DFT results

rhombohedral I6 Na2 U1 (R-3, #148), freestanding sheet, 1 layer / r²SCAN+D3(BJ) / largest spin moment on one atom 2.088 μB
AgSbTe2 (Fd-3m), (110) surface, 6.0 Å film / DFT-PBEsol / electron affinity 4.00 eV
Ga$_3$Al$_2$Sb$_5$ (C2, #5), (100) face, 19.4 Å film / HISS / electron affinity 4.18 eV
FeIr$_2$Pt, (100)-oriented film, about 8 Å thick, with Co for the outermost Fe / DFT (LDA) / density of states within about 0.2 eV of the Fermi level 1.468 states/eV per atom / spin polarisation near the Fermi level -21.79 % / largest spin moment on one atom 2.748 μB
TaNb$_2$Si$_2$ (P4/mbm, #127) / PET-OMAD-S (machine-learned potential) / shear modulus (Hill average) 100.5 GPa / Young's modulus (Hill average) 254.8 GPa / elastic constant C11 324.0 GPa / elastic constant C12 128.8 GPa / elastic constant C13 123.6 GPa / elastic constant C33 260.6 GPa
Ta$_3$W$_5$ (R32, #155) / MS-B86bl / calculated band gap 0.00 eV
ZrIn2Al (I4/mmm), Si substituting for Al, 1 in 9 / DFT-r2SCAN / density of states within about 0.4 eV of the Fermi level 0.279 states/eV per atom
SrRh$_2$As$_2$ (P2$_1$/c, #14), (001) face, 16.7 Å film / DFT-HSE06 (remark: doubtful: it includes the strain energy of another functional's geometry) / surface energy 0.92 J/m2
Hf$_4$Mn$_2$Fe$_5$Co (C2/m, #12) / DFT-r2SCAN / magnetic moment 1.23 μB/atom
In$_2$PSb (Pm, #6), neutral point defect Sb$_{i}$, 24-atom cell / DFT-HSE06 / calculated widest gap near the Fermi level 0.233 eV / calculated gap between filled and empty levels 0.000 eV
ScCr$_6$Ge$_6$ (P6/mmm, #191), (10$\bar{1}$1) face, 11.5 Å film / DFT-PBEsol (remark: doubtful: the cells may be in different spin or electronic states, so their differences needn't come from the stated change) / surface energy 1.97 J/m2
Hf$_5$Si$_4$ (P6$_3$/mcm, #193), point defect As$_{Si}$ (8-fold site), 12.5% As / DFT-PBEsol / density of states within about 0.4 eV of the Fermi level 0.389 states/eV per atom
AuBiO$_2$, (001)-oriented film, about 12 Å thick (on the ordered crystal's own axes), with Sb for the outermost Bi / DFT-HSE06 / ionization potential 5.78 eV
YNi4As2 (P42/mnm), (001) surface, 9.3 Å film / DFT-r2SCAN / work function 4.21 eV
ScTi$_5$Co$_6$ (Immm, #71), neutral point defect V$_{Ti}$ (site 1 of 3), 24-atom cell, from the pure elements / DFT-r2SCAN / formation energy 3.11 eV
ScIrGa$_2$ (Cmcm, #63) / DFT-PBEsol / bulk modulus 131 GPa